* orthorhombic CaPbSn2O6 [Pmm2]: DFT-PBEsol (remark: doubtful) mh* (harmonic average over directions) 1.959 mₑ
* orthorhombic Ga4AlB3As8 [Pmm2]: DFT (r2SCAN) mh* (harmonic average over directions) 0.177 mₑ
* C3H12GaN [R3m], at 6 GPa: rVV10 (remark: doubtful) mh* (harmonic average over directions) 1.078 mₑ
* monoclinic CdZrSi2O7 [C2], -4.5% uniaxial deformation along [100], cell otherwise fixed: DFT (r2SCAN) mh* (harmonic average over directions) 2.280 mₑ, strain energy 23.69 meV/atom, longitudinal stress in uniaxial tension (+) or compression (−) -13.75 GPa
* triclinic C14H10In2Cl4O4 [P-1]: rVV10 (remark: doubtful: it relaxed to a cell whose proportions differ from the given one's by over 8%) mh* (harmonic average over directions) 5.358 mₑ, isotropic shear modulus μ (Hill approximation) 6.07 GPa, isotropic Young's modulus in the Voigt–Reuss–Hill (VRH) scheme 15.94 GPa, νH 0.314
* monoclinic Rb6H4ClF [C2/m], same cell size and shape as K6H4ClF: DFT-PBEsol (remark: doubtful) mh* (harmonic average over directions) 1.417 mₑ
* tetragonal Fr2NiH4 [I4/mmm], at p = 1.5 GPa: DFT (r2SCAN) (remark: doubtful) mh* (harmonic average over directions) 6.558 mₑ
* orthorhombic Cd4SSe3 [Pmm2], same cell size and shape as Hg4SSe3: DFT (r2SCAN) mh* (harmonic average over directions) 0.273 mₑ
* rhombohedral InAl3BN5 [R3m]: mBJ mh* (harmonic average over directions) 0.838 mₑ
* rhombohedral COS [R3m], +1% biaxial strain parallel to (10-10): rev-vdW-DF2 (remark: doubtful) mh* (harmonic average over directions) 3.655 mₑ
* rhombohedral Sc3Ga2Al2N7 [R3m], [11-20] axis strained uniaxially by +1.2%: DFT-PBEsol mh* (harmonic average over directions) 0.562 mₑ, strain energy 1.649 meV/atom, longitudinal stress in uniaxial tension (+) or compression (−) 4.422 GPa
* orthorhombic PbB2O4 [Cccm]: DFT (r2SCAN) mh* (harmonic average over directions) 1.616 mₑ, median of the optical transition energies 8.729 eV
* Ga2Al3AsSb4 [Cm], +2% uniaxial strain along [010]: HLE17 mh* (harmonic average over directions) 0.129 mₑ
* tetragonal LiLa2AuO2Te2 [P-4m2]: DFT (r2SCAN) mh* (harmonic average over directions) 0.432 mₑ
* ilmenite-type ZnGeO3, +4.5% shear deformation between [1-100] and [0001]: DFT-PBEsol (remark: doubtful) mh* (harmonic average over directions) 2.325 mₑ
* monoclinic C6H18Br2N2Pd [C2/m]: r2SCAN+rVV10 (remark: doubtful) mh* (harmonic average over directions) 3.801 mₑ
* monoclinic AlNbO4, +1.5% uniaxial deformation along [010], cell otherwise fixed: r2SCAN+D3(BJ) (remark: doubtful) mh* (harmonic average over directions) 3.028 mₑ
* Zn2Pb2GeO8 [C2/m]: DFT-PBEsol (remark: doubtful) mh* (harmonic average over directions) 3.628 mₑ
* rhombohedral WMoO6 [R3m], -0.5% biaxial strain parallel to (0001): hybrid DFT (HSE06) (remark: doubtful) mh* (harmonic average over directions) 1.598 mₑ
* trigonal InGaP2 [P3m1], -0.75% biaxial strain parallel to (0001): AM05 mh* (harmonic average over directions) 0.204 mₑ
* triclinic Cu2ZnCdGa2S6 [P1], +1.2% biaxial strain parallel to (001): r2SCAN+D3(BJ) mh* (harmonic average over directions) 0.488 mₑ, strain energy 2.746 meV/atom, average in-plane stress (tensile positive) 1.857 GPa
* trigonal Bi2S3 [P31c], -0.8% biaxial strain parallel to (0001): DFT (r2SCAN) (remark: doubtful) mh* (harmonic average over directions) 0.624 mₑ
* trigonal H2Ca2O3 [P-3m1]: hybrid DFT (HSE06) (remark: doubtful) mh* (harmonic average over directions) 1.464 mₑ
* monoclinic KRb2Ag3O6 [C2/m], C2/m-type order, 67% pairs of dissimilar atoms: DFT-PBEsol (remark: doubtful) mh* (harmonic average over directions) 1.592 mₑ
* rhombohedral GaS [R-3m], [11-20] axis strained uniaxially by +2.4%: DFT (r2SCAN) mh* (harmonic average over directions) 0.491 mₑ
* tetragonal BeCu2I4 [I-42m]: DFT-PBEsol mh* (harmonic average over directions) 0.604 mₑ, isotropic shear modulus μ (Hill approximation) 14.05 GPa, isotropic Young's modulus in the Voigt–Reuss–Hill (VRH) scheme 35.92 GPa, stiffness matrix element C11 38.49 GPa, stiffness matrix element C12 16.90 GPa
* α-BeI2 [Ibam]: DFT (r2SCAN) mh* (harmonic average over directions) 2.080 mₑ
* monoclinic C8H8N2S2 [C2/c], at p = 3 GPa: r2SCAN+rVV10 (remark: doubtful) mh* (harmonic average over directions) 1.694 mₑ
* tetragonal InScB2N4 [I-42m]: DFT (r2SCAN) (remark: doubtful) mh* (harmonic average over directions) 1.726 mₑ
* NiAs-type BaO [P63/mmc], -3% biaxial strain in the (10-10) plane: HLE16 mh* (harmonic average over directions) 1.157 mₑ
* Rb2UO4 [I4/mmm]: DFT-PBEsol mh* (harmonic average over directions) 2.656 mₑ
* alpha-tetrathiafulvalene (C6H4S4) [P21/c], +1.5% biaxial strain parallel to (001): r2SCAN+D3(BJ) mh* (harmonic average over directions) 2.302 mₑ